reactant complex of the gas-phase ligand exchange MoCp2Cl2 + AlH3 → MoHCp2Cl + AlH2Cl, singlet | ωB97X-D3(BJ) | separation of the aluminum and chlorine atoms between which the reaction forms a bond 2.34 angstrom | Mayer bond order of the new Al–Cl bond made by the reaction 0.57
(110) MgF2, reaction Mg(acac)* + F* + Hacac(g) → Mg(acac)2* + HF(g) at a top Mg atom (originally bonded to 5 F), 1.58 nm² cell | rev-vdW-DF2//r2SCAN+rVV10 (remark: not checked against measurements; a state may be metastable) | ΔE_uptake of the ligand 0.30 eV